{"compound": "C2H12Cl6N6Sn", "space_group": "No. 15", "method": "r2SCAN+rVV10 shifted to the HSE06 gap", "refractive index at 589 nm normal to the ab plane": 1.63, "refractive index n_b at 589 nm": 1.74, "real part of the refractive index for E ∥ a at 589 nm": 1.74}
{"compound": "CsU2O6", "space_group": "No. 74", "method": "r2SCAN+U shifted to the HSE06 gap", "real part of the refractive index for E ∥ a at 589 nm": 2.03, "refractive index n_b at 589 nm": 2.02, "n (E ∥ c, λ = 589 nm)": 2.02}
{"compound": "C22H24O4S2", "space_group": "No. 2", "method": "r2SCAN+rVV10 shifted to the HSE06 gap", "refractive index n at 25° from [010] (λ = 589 nm)": 1.66, "refractive index at 589 nm for light polarized at 37° to a": 1.83, "n (λ = 589 nm, E at 43° to c)": 1.94}
{"compound": "Li2Sn2S3", "space_group": "No. 12", "method": "r2SCAN shifted to the HSE06 gap", "refractive index at 589 nm for light polarized at 5° to a": 3.02, "refractive index n_b at 589 nm": 3.78, "refractive index at 589 nm approximately along c*": 3.89}
{"compound": "C2H6N4S2", "space_group": "C2/c", "method": "r2SCAN+rVV10 shifted to the HSE06 gap", "refractive index n_b at 589 nm": 1.78, "refractive index at 589 nm for light polarized at 35° to a": 1.81, "n (λ = 589 nm, E at 54° to c)": 2.11}
{"compound": "Rb2Y2UTe6", "space_group": "No. 12", "method": "r2SCAN+rVV10 shifted to the HSE06 gap", "refractive index at 589 nm normal to the ab plane": 2.37, "refractive index n at 26° from [010] (λ = 589 nm)": 2.72, "refractive index at 589 nm for light polarized at 26° to a": 2.76}
{"compound": "NaAg2CrBr6", "space_group": "No. 146", "method": "r2SCAN+U+rVV10 shifted to the HSE06 gap", "refractive index at 589 nm (E ⊥ c)": 2.28, "n (E ∥ c, λ = 589 nm)": 2.25}
{"compound": "SrB2TeO6", "space_group": "No. 148", "method": "r2SCAN shifted to the HSE06 gap", "refractive index at 589 nm (E ⊥ c)": 2.10, "n (E ∥ c, λ = 589 nm)": 1.95}
{"compound": "LiCoBr3", "space_group": "No. 40", "method": "r2SCAN+U+rVV10 shifted to the HSE06 gap", "real part of the refractive index for E ∥ a at 589 nm": 1.83, "refractive index n_b at 589 nm": 1.81, "n (E ∥ c, λ = 589 nm)": 1.86}
{"compound": "Cs2SrAs2O6", "space_group": "R-3m", "method": "r2SCAN shifted to the HSE06 gap", "refractive index at 589 nm (E ⊥ c)": 1.77, "n (E ∥ c, λ = 589 nm)": 1.80}
{"compound": "Ba3In2O5Cl2", "space_group": "No. 139", "method": "r2SCAN shifted to the HSE06 gap", "refractive index at 589 nm (E ⊥ c)": 1.97, "n (E ∥ c, λ = 589 nm)": 1.94}
{"compound": "PbIn2CrF8", "space_group": "No. 2", "method": "r2SCAN+U shifted to the HSE06 gap", "refractive index at 589 nm for light polarized at 37° to a": 1.71, "refractive index n at 39° from [010] (λ = 589 nm)": 1.73, "n (E ∥ c, λ = 589 nm)": 1.91}
{"compound": "Bi2(SO4)3", "space_group": "No. 15", "method": "r2SCAN shifted to the HSE06 gap+SOC", "n (λ = 589 nm, E at 21° to c)": 1.82, "refractive index n_b at 589 nm": 1.82, "refractive index at 589 nm for light polarized at 14° to a": 1.84}
{"compound": "ZnV2O6", "space_group": "Amm2", "method": "r2SCAN shifted to the HSE06 gap", "real part of the refractive index for E ∥ a at 589 nm": 2.09, "refractive index n_b at 589 nm": 1.96, "n (E ∥ c, λ = 589 nm)": 2.09}
{"compound": "Mg2SnO4", "space_group": "No. 55", "method": "r2SCAN shifted to the HSE06 gap", "real part of the refractive index for E ∥ a at 589 nm": 1.77, "refractive index n_b at 589 nm": 1.82, "n (E ∥ c, λ = 589 nm)": 1.82}
{"compound": "Li3Mg5GeBi3", "space_group": "R3m", "method": "r2SCAN shifted to the HSE06 gap+SOC", "refractive index at 589 nm (E ⊥ c)": 4.19, "n (E ∥ c, λ = 589 nm)": 4.09}
{"compound": "C12H19Cl3O2", "space_group": "P21", "method": "r2SCAN+rVV10 shifted to the HSE06 gap", "refractive index at 589 nm for light polarized at 39° to a": 1.61, "refractive index n_b at 589 nm": 1.64, "n (λ = 589 nm, E at 22° to c)": 1.66}
{"compound": "Li2ScNpO6", "space_group": "No. 146", "method": "r2SCAN shifted to the HSE06 gap", "refractive index at 589 nm (E ⊥ c)": 2.27, "n (E ∥ c, λ = 589 nm)": 2.28}
{"compound": "tetragonal copper nitroprusside (CuFe(NO)(CN)5)", "method": "r2SCAN shifted to the HSE06 gap", "refractive index at 589 nm (E ⊥ c)": 1.61, "n (E ∥ c, λ = 589 nm)": 1.77}
{"compound": "SrEuH2Br2", "space_group": "No. 99", "method": "r2SCAN shifted to the HSE06 gap", "refractive index at 589 nm (E ⊥ c)": 1.98, "n (E ∥ c, λ = 589 nm)": 1.96}
{"compound": "ordered Ba0.5Ca0.5AgSb", "space_group": "No. 164", "method": "r2SCAN+rVV10 shifted to the HSE06 gap", "refractive index at 589 nm (E ⊥ c)": 4.70, "n (E ∥ c, λ = 589 nm)": 4.38}
{"compound": "Na2TlRhO4", "space_group": "No. 10", "method": "r2SCAN shifted to the HSE06 gap", "n(589 nm) for E ⊥ bc": 2.16, "refractive index n_b at 589 nm": 2.57, "n (E ∥ c, λ = 589 nm)": 2.74}
{"compound": "Ba2MnHfTe5", "space_group": "No. 36", "method": "r2SCAN+rVV10 shifted to the HSE06 gap", "real part of the refractive index for E ∥ a at 589 nm": 3.64, "refractive index n_b at 589 nm": 3.63, "n (E ∥ c, λ = 589 nm)": 3.25}
{"compound": "CaMnFeF6", "space_group": "No. 102", "method": "r2SCAN+U shifted to the HSE06 gap", "refractive index at 589 nm (E ⊥ c)": 1.49, "n (E ∥ c, λ = 589 nm)": 1.51}